Computed values

Compound; Symmetry; Theory; Remark; Magnetic moment [μB/atom]
CaB6; #221; r²SCAN; -; 0.00
Eu2SF2; #164; r²SCAN; the magnetic order is undecided; 2.80
HfK2Cl6; #150; r²SCAN; -; 0.00
Zn5Pd4Rh; #123; r²SCAN; -; 0.00
MnSbO2F; #9; r²SCAN+U; -; 0.00
AlZn4SbTe4; #82; r²SCAN; -; 0.00
Pb2HgWO6; C2; r²SCAN; -; 0.00
NbSe2Cl2; #12; vdW-DF-cx; -; 0.00